Computed values

DFT-r2SCAN run on BaNiSn intermetallic [Pnma, no. 62] finished: ρ × λ (worst axis) = 68.9 ×10⁻¹⁶ Ω m²
DFT-r2SCAN run on Ni4Al [I4/m] finished: ρ × λ (worst axis) = 10.2 ×10⁻¹⁶ Ω m², current spin polarization = 71 %
DFT-r2SCAN run on Ti2V2Ni [I4/mmm] finished: ρ × λ (worst axis) = 20.2 ×10⁻¹⁶ Ω m²
DFT-r2SCAN run on CaLaMg17 intermetallic [R3m, no. 160] finished: ρ × λ (worst axis) = 26.1 ×10⁻¹⁶ Ω m²
DFT-r2SCAN run on Ni2Rh intermetallic [Immm, no. 71] finished: ρ × λ (worst axis) = 10.5 ×10⁻¹⁶ Ω m², current spin polarization = 30 %
DFT-r2SCAN run on ordered Mg4.5Zn0.5In [P4/mmm, no. 123] finished: ρ × λ (worst axis) = 11.5 ×10⁻¹⁶ Ω m²
DFT-r2SCAN run on Ta2PdPt6 intermetallic [C2/m, no. 12] finished: ρ × λ (worst axis) = 23.9 ×10⁻¹⁶ Ω m²
DFT-r2SCAN run on Y2CoPt3Ge4 [P-4m2] finished: ρ × λ (worst axis) = 22.3 ×10⁻¹⁶ Ω m²